Simulation summary

| crystal | space group | case | theory | remark | result |
|---|---|---|---|---|---|
| gaseous SnFBr3 | - | name: tribromofluorotin | ωB97X-D3(BJ) | - | d(Sn–F) 1.899 angstrom; distance between the central Sn atom and a coordinating Br atom 2.412 angstrom; angle Br-Sn-Br 112 deg; ∠Br–Sn–F 107 deg |
| gaseous Zr(NEtMe)3 | - | name: tris(ethylmethylamido)zirconium | ωB97X-D3(BJ) | - | ZPVE 9.012 eV |
| fluorinated (010) face of β-phase Ga₂O₃ in a rearranged configuration with both terminal and bridging F atoms, after adsorbing 0.7 molecules of HF per square nanometer | - | removal of one surface atom as GaF3(g), 1.37 nm² supercell | r²SCAN+rVV10 | not checked against measurements; a rebuilt layer, which a real surface needn't reach; an upper bound | lowest removal energy found among the sites, with any ligands supplied by the surface 4.12 eV |
| low quartz (silica) | - | point defect Ag_Si, charge 0, spin 1/2, about C2 symmetry, nucleus: Si with 4 O at 1.61 to 1.62 Å, 4.13 Å from the atom with the most spin, mean of 2 alike | r²SCAN on HSE06 geometries | HSE06, which gave the structure, may spread the hole too far | site spin magnetisation (Voronoi-cell integration) 0.001 electrons |
| 3-atom Sn cluster on the bare α-Al₂O₃(0001) surface | - | best structure from the search, no reaction with the substrate | r²SCAN+rVV10 | this method missed its lab check | Eb = [n E_adatom/slab − E_cluster/slab − (n − 1) E_slab]/n 0.97 eV; detachment energy of one atom to an isolated adatom 1.81 eV; binding energy per atom relative to free atoms (positive = bound) 2.89 eV |
| vapor-phase conversion of AlF₃ and Zn(C₂H₅)₂ into Al(C₂H₅)F₂ and Zn(C₂H₅)F by exchange of ligands | - | - | ωB97X-D3(BJ) | - | internuclear separation of the reacting Al–F bond in the first reactant 1.64 angstrom; MBO of the reacting Al–F bond in reactant 1 1.15; Hirshfeld stockholder charge of the first reactant's aluminum atom 0.86 e; reacting Zn-C bond distance in reactant 2 1.96 angstrom; MBO(Zn–C) for the reacting bond in the second reactant 0.97; q(Zn) (Hirshfeld, second reactant) 0.48 e |
| hexagonal ruthenium | P6₃/mmc, hexagonal | Mo substituting for Ru at the (10-12) coherent twin boundary | DFT-r2SCAN | not checked against measurements | E_seg at the tighter in-plane site of the fault, negative for binding -0.001 eV; ΔE_seg (most favorable site near the fault, negative = segregation favored) -0.265 eV |
| BaCuP | P63/mmc | r2SCAN structure | r²SCAN with spin–orbit coupling | - | Sharvin conductance per unit area through the (0001) plane 0.0488 ×10¹⁵ S/m²; Sharvin conductance per unit area through the (10-10) plane 0.0788 ×10¹⁵ S/m²; Sharvin conductance per unit area through the (11-20) plane 0.0788 ×10¹⁵ S/m²; Sharvin conductance per unit area through the (10-11) plane 0.0760 ×10¹⁵ S/m² |
| NiSi | Pnma | randomly placed C atoms on Si sites, 12.0 per 100 lattice sites, or 24% of the Si sites | LDA on PBEsol geometries | many defects may have changed form on relaxing; not fully relaxed | N(EF) 0.33 states/(eV atom) |
| wurtzite AlN containing 16.7 at.% scandium relative to total cations | - | (0001) epitaxial film, biaxial strain of +2%, alloy modelled by one Al₄₀Sc₈N₄₈ SQS, spatially uniform P reversal passing through hexagonal BN-like layers | HSE06 on r²SCAN+rVV10 geometries | not checked against measurements | polarization switching barrier 193.2 meV per formula unit |
| gas-phase oxidative addition CoCp(CO) + HI → CoHCpI(CO) | - | - | CCSD(T)//ωB97X-D3(BJ) | the same calculation in ωB97M-V missed its lab check on transition metals' reaction enthalpies; a large T1 diagnostic | ΔH_rxn at 298 K -153.7 kJ mol⁻¹ |
| Cr on W's site in free-standing monolayer 2H-WSe2 | - | - | DFT-HSE06 | such values missed their lab check | transition level ε(-/2-) measured from the VBM 2.44 eV; transition level ε(-/2-) measured down from the CBM -0.36 eV; (-1/-2) transition level referenced to vacuum -3.04 eV |
| isolated neutral Pd–Pt atom pair | - | state: lowest found, energy reference: free atoms | scalar-relativistic CCSD(T) | not checked against measurements | interaction energy at a separation of 0.4 Å 8028.8 eV; interaction energy at a separation of 1 Å 265.3 eV |
| monoclinic Al₈Mo₃ intermetallic | C2/m, monoclinic | cell_angle_beta 101 | r²SCAN + defect scattering theory | not checked against measurements; this defect holds the excess only below a site fraction of about 2e-11 at 400 °C; only the initial slope, as a whole at.% may add far less; may not be converged with the cell's size | residual resistivity per at.% of excess Al (dilute limit, with Mo vacancy as the compensating defect, at the 2a Mo site) 267 μΩ cm |
| aqueous oxidation of the Si-H bond of Si(AsH2)(SiH3)(OH)-H (a cluster model of silicon with arsenic) by peracetic acid | - | concerted oxidation with 3 additional explicit waters, etchant concentration 1 mol L⁻¹ | PBE0-D3(BJ)/SMD//B3LYP-D4 | this method missed its lab check | Δ‡G at 25 °C (greatest increase from the reactants or any preceding local minimum) 94.2 kJ mol⁻¹; lg(k/s⁻¹) per bond from Eyring theory at 25 °C and c(etchant) = 1 mol/L -3.7 |
| AlN(10-10)-supported W_3 cluster (bare support) | - | best structure from the search, no reaction with the substrate | rev-vdW-DF2 | the same calculation in r2SCAN+rVV10 missed its lab check | Eb = [n E_adatom/slab − E_cluster/slab − (n − 1) E_slab]/n 2.02 eV; detachment energy of one atom to an isolated adatom 2.79 eV; energy per metal atom referenced to the bulk phase of the metal 2.96 eV; binding energy per atom relative to free atoms (positive = bound) 5.77 eV |
| the gas-phase dissociative electron attachment e⁻ + CoCp(CO)(N2) → Co(CO)(N2) + Cp⁻ | - | - | ωB97M-V//ωB97X-D3(BJ) | not checked against measurements; a ground state's spin is unsure | thermochemical onset at 0 K 1.16 eV |
| β-Si3N4(0001) with 6.0 NH2 and 6.0 NH per nm² | - | band of the scissor of NH2 bonded to Si (one mode per cell) at the reacting site after the step N-H* + SiH3(NiPr2) → N-SiH3* + HNiPr2, 1.5 nm² cell | DFT-PBEsol | not checked against measurements; the product may have lower forms | IR intensity per cell with the field normal to the surface 26 km/mol |
| P-doped silica glass (PSG, atomic P/Si = 1/8, Si₃₂P₄O₇₄ supercell) | - | one H2O molecule | rev-vdW-DF2 on r²SCAN+rVV10 geometries | not checked against measurements; the glass is a bond-switching model | E_sol (most stable site, vs. free gas, < 0 if bound, median of 5 cells) -0.50 eV |
| organosilicate glass (SiCOH) with CH2 as a quarter of its bridges (modelled as Si32C16O48H32) | - | one Ne atom | r²SCAN on r²SCAN+rVV10 geometries | not checked against measurements; the glass is a bond-switching model | E_sol (most stable site, vs. free gas, < 0 if bound, median of 5 cells) -0.06 eV |
| amorphous In-Ga-Zn oxide (In:Ga:Zn = 3:1:2) | - | In atom (bonded to 5 O; 3.97 Å from the defect) at an O vacancy holding two H (charge +2; as one H on metal and a hydroxyl; the missing O was bonded to 2 In, 1 Ga and 1 Zn; nearest metals In at 2.0 Å, In at 2.2 Å, Ga at 2.2 Å, Zn at 2.9 Å and Ga at 3.4 Å) | DFT-r2SCAN | not checked against measurements; a learned potential made the glass; without the cell's charged background, about 0.2 eV higher per unit of positive charge; with the core hole its sign may differ | In 1s binding energy shift in the initial-state approximation, relative to the In mean in the pristine film 0.06 eV; initial-state contribution to the In 1s binding energy shift, referenced to the same atom with no defect present 0.15 eV |
| Hf₀.₅Zr₀.₅O₂ with tungsten on 12.5% of its cation sites and charge-compensating vacancies on 6.25% of its cation sites, in the polar orthorhombic Pca2_1 phase | - | unstressed, one Zr₁₄Hf₁₂W₄O₆₄ special quasi-random structure, single-domain, long axis labelled 1, positive 3 along the polarization relative to the fluorite parent phase | r²SCAN+rVV10 | not checked against measurements; the polar phase is strongly distorted; uncertain, as one strain is very soft | piezoelectric strain coefficient d31 -6.5 pm/V; piezoelectric strain coefficient d32 0.1 pm/V; piezoelectric strain coefficient d15 -7.0 pm/V; piezoelectric strain coefficient d24 3.5 pm/V |
| gaseous ZrF4(AsH3) | - | name: (arsine)tetrafluorozirconium | ωB97M-V//ωB97X-D3(BJ) | - | rms radius of the added electron's orbital at the anion equilibrium geometry 2.3 angstrom |
| EI fragmentation VBr + e⁻ → Br⁺ + V + 2e⁻ in the gas phase | - | - | ωB97M-V//ωB97X-D3(BJ) | not checked against measurements; includes a large, rough spin-orbit shift; a ground state's spin is unsure | thermochemical onset at 0 K 15.30 eV |
| TiCl3 adsorbed on N/Ti-terminated TiN(100) | - | - | detailed balance with unit sticking on RPBE//rev-vdW-DF2 | the same calculation in rev-vdW-DF2 missed its lab check on binding energies | base-10 logarithm of the desorption rate constant in s⁻¹ at 200 °C -0.5; base-10 logarithm of the desorption rate constant in s⁻¹ at 300 °C 2.7; base-10 logarithm of the desorption rate constant in s⁻¹ at 400 °C 4.9 |
| amorphous indium gallium zinc oxide with an atomic ratio of In:Ga:Zn = 1:1:4 | - | O atom (bonded to 1 Ga and 3 Zn; 3.02 Å from the defect) at an O vacancy (charge +2; the missing O was bonded to 1 In, 1 Ga and 1 Zn; nearest metals Ga at 1.9 Å, In at 2.1 Å, Zn at 2.3 Å, Zn at 3.2 Å and Zn at 3.3 Å) | LAK on r²SCAN geometries | such values missed their lab check; a learned potential made the glass; includes a lasting rearrangement of the glass | oxygen-17 quadrupolar coupling C_Q 1.96 MHz |
| second transition state in the aqueous cleavage of the Ge-O bond of Ge(OH)3-OH by H3PO4 | - | 3 further explicit waters, etchant at 1 mol/L, associative path; at this point: Ge-O breaks | ωB97M-V/SMD//B3LYP-D4 | - | Wiberg bond index of the Ge–O bond to the leaving group 0.11; net atomic charge of the germanium centre from intrinsic atomic orbitals 1.79 e; IAO partial charge of the leaving oxygen atom -0.77 e |
| Co(CO)2(NO) adsorbed on Si-terminated CoSi2(111) precovered with 16.1 Si per nm² | - | 1.12 nm² cell | optB88-vdW//rev-vdW-DF2 | the same calculation in rev-vdW-DF2 missed its lab check on clean surfaces | energy of formation from Co(s), CH₄(g), H₂O(g), NH₃(g) and H₂(g) 5.50 eV |
| Si0.5Ge0.5(100)-(2×1), with one H on each dimer atom | - | band of the symmetric N-C stretch of CH3 bonded to N (mixed with the rock of CH3 bonded to N; 3 modes per cell) at the reacting site after the step Si-H* + Hf(NMe2)4 → Si-Hf(NMe2)3* + HNMe2, 1.2 nm² cell | DFT-PBEsol | not checked against measurements; one random arrangement of the alloy; the product may have lower forms | IR intensity per cell with the field normal to the surface 11 km/mol |
| bare C54-TiSi₂(001) slab | - | full inhibitor layer of pyridine (bound by pyridine → C5H4N* + H*), in-plane cell area 1.57 nm², areal density of 3.8 molecules/nm² | r²SCAN+rVV10 | the slab has a lower form | work function (WF) 2.46 eV |
| reaction of Ir(acac)2* with H* to form Ir(acac)* and Hacac* on the Ir(211) surface | - | Hacac: acetylacetone (enol), acac: acetylacetonate | harmonic transition-state theory on r²SCAN+rVV10//rev-vdW-DF2 | the same calculation in rev-vdW-DF2 missed its lab check on barriers; the path may rise further; a lower path, on which other bonds change too, may exist; the barrier may be far too high, as the path may not begin at the reactant's lowest pose; only an estimate, as no saddle converged | lg(kf/s⁻¹) at 200 °C, site-normalised, unit coverages -10.9; lg(kf/s⁻¹) at 300 °C, site-normalised, unit coverages -6.9; lg(kf/s⁻¹) at 400 °C, site-normalised, unit coverages -4.0; base-10 logarithm of the per-site reverse rate constant in s⁻¹ at 300 °C and unit coverages -3.7 |
| t-ZrO₂:Yb (P42/nmc) with 12.5% Yb on the cation sublattice and 3.12% charge-compensating V_O on the O sublattice | - | no applied stress, one SQS realization with cell contents Zr₂₈Yb₄O₆₂ | r²SCAN+rVV10 | not checked against measurements | B_VRH 190 GPa; VRH shear modulus 76 GPa |